PBEsol predicts that K4AuCl3 [Pm-3m] has a ΔHf of -1.48 eV atom⁻¹.

rMS-RPBEl predicts that Sc2C [Fd-3m] has a ΔHf of -0.52 eV atom⁻¹.

LDA predicts that MgY2Ag [P4/mmm] has a ΔHf of -0.23 eV atom⁻¹.

optB88-vdW predicts that Al5N4 [R-3m] (remark: doubtful: it includes the strain energy of another functional's geometry) has a ΔHf of -1.23 eV atom⁻¹.

PBEsol predicts that YScAg [I4mm] has a ΔHf of -0.16 eV atom⁻¹.

PET-OMAD-S (machine-learned potential) predicts that Pb5Si7 [P3m1] (remark: doubtful: it relaxed to a cell whose proportions differ from the given one's by over 8%) has a ΔHf of 0.41 eV atom⁻¹.

RPA@r2SCAN predicts that Zr2Co3Al [R-3m] has a ΔHf of -0.38 eV atom⁻¹.

LDA predicts that In2Sn [C2/m] (remark: doubtful: it includes the strain energy of another functional's geometry) has a ΔHf of 0.02 eV atom⁻¹.

BEEF-vdW predicts that Cu3AsS4 [I-42m] (remark: doubtful: it includes the strain energy of another functional's geometry) has a ΔHf of -0.23 eV atom⁻¹. Experiment gives Cu3AsS4 (enargite, Pmn21) a formation enthalpy of -179 kJ/mol (298.15 K).

BEEF-vdW gives ordered Hf0.5Zr0.5RhAs [P-4m2] a ΔHf of -0.92 eV atom⁻¹.

PBEsol gives Ba3BSbO3 [P63/mmc] a ΔHf of -2.34 eV atom⁻¹.

PBEsol predicts that BeHg2Zn2Te5 [R3m] has a ΔHf of -0.24 eV atom⁻¹.

optB88-vdW gives NiSbTe [P3m1] a ΔHf of -0.06 eV atom⁻¹.

HSE06 gives Ir2RhPt [I-4m2] (remark: doubtful: it includes the strain energy of another functional's geometry) a ΔHf of 0.02 eV atom⁻¹.

PBEsol predicts that La2AuCuGe2 [P-6m2] has a ΔHf of -0.77 eV atom⁻¹.

r2SCAN+D4 gives ordered K1.5Na0.5Se [P-4m2] (remark: doubtful: it includes the strain energy of another functional's geometry) a ΔHf of -1.24 eV atom⁻¹.

OFR2 predicts that Y2PtGa3 [Cm] (remark: doubtful: it includes the strain energy of another functional's geometry) has a ΔHf of -0.93 eV atom⁻¹.

PBEsol predicts that Ca2PdN2 [I4/mmm] has a ΔHf of -0.62 eV atom⁻¹.

PBEsol gives SrMgPd6 [P4/mmm] a ΔHf of -0.37 eV atom⁻¹.

PBEsol gives ordered MgTe0.75Se0.25 [P-43m] a ΔHf of -0.91 eV atom⁻¹.

PBEsol predicts that Mn2OSe [I-42d] (remark: not the ground state) has a ΔHf of -0.61 eV atom⁻¹.

HSE06 predicts that AuAl4Si [P4/mmm] has a ΔHf of -0.17 eV atom⁻¹.

HSE06 predicts that IrAg2In3 [P2/m] has a ΔHf of 0.03 eV atom⁻¹.

r2SCAN+rVV10 predicts that Hf3MoSSe5Te2 [Pm] has a ΔHf of -1.06 eV atom⁻¹.

HSE06 gives PdNiGa2 [P4/mmm] (remark: doubtful: it includes the strain energy of another functional's geometry) a ΔHf of -0.58 eV atom⁻¹.

SOGGA11 predicts that SrOsRuO6 [P312] has a ΔHf of -1.19 eV atom⁻¹.

AM05 gives ordered RbBeBr0.5Cl2.5 [Cm] (remark: doubtful: it includes the strain energy of another functional's geometry) a ΔHf of -1.61 eV atom⁻¹.

LDA gives Mo2RuNi [Cmmm] a ΔHf of 0.01 eV atom⁻¹.

r2SCAN+SOC gives Ag5AuCu2 [I4/mmm] a ΔHf of 0.05 eV atom⁻¹.

optB88-vdW gives ordered Mg0.5Hg0.25Zn0.25Te [P-4m2] a ΔHf of -0.60 eV atom⁻¹.

PBEsol predicts that In3AlN3Sb [P3m1] has a ΔHf of 0.03 eV atom⁻¹.

LDA predicts that Ag2InGaSSe3 [P1] has a ΔHf of -0.43 eV atom⁻¹.